Compound, Space group, Theory, Volume [Å³/atom]
Ir2ZnAl, P42/mmc, r2SCAN, 13
Hg3ZnSTe3, R3m, SG4, 30